Compound & Space group & Case & Theory & Strain energy Es [meV atom⁻¹] & Uniaxial stress (+ tensile, − compressive) [GPa] \\
\hline
Li2TaNbO6 & C2 & under uniaxial strain of +2% in the [010] direction & MACE-MPA-0+D3(BJ) (machine-learned potential) & 2.555 & 3.381 \\